First-principles data

1. an isolated pair of neutral Sb and Os atoms, lowest electronic state found, spin-unrestricted: scalar-relativistic Hartree-Fock (remark: unlike r2SCAN's) excess of α over β electrons at an interatomic distance of 1 Å 3, excess of α over β electrons at an interatomic distance of 1.1 Å 3, excess of α over β electrons at an interatomic distance of 1.2 Å 3, excess of α over β electrons at an interatomic distance of 2 Å 5, excess of α over β electrons at an interatomic distance of 2.2 Å 5
2. isolated neutral Cu–Os diatomic system, lowest state identified, spin-unrestricted SCF: scalar-relativistic r2SCAN excess of α over β electrons at an interatomic distance of 0.9 Å 3, excess of α over β electrons at an interatomic distance of 1 Å 3, excess of α over β electrons at an interatomic distance of 1.1 Å 3, excess of α over β electrons at an interatomic distance of 1.2 Å 1, excess of α over β electrons at an interatomic distance of 1.3 Å 1, excess of α over β electrons at an interatomic distance of 1.5 Å 3